DFT (PBEsol) predicts that a freestanding sheet of ordered Hf0.6Zr0.4S2 (remark: doubtful) has a mean electron effective mass of 0.45 electron masses.
rigid-ion Morse (force field) predicts that tetragonal BaTiO3 (P4mm, No. 99) (-1.2% strain applied along the [001] axis) (remark: doubtful) has an energy relative to the unstrained cell of 0.775 meV/atom and a uniaxial stress, positive in tension of -1.647 GPa.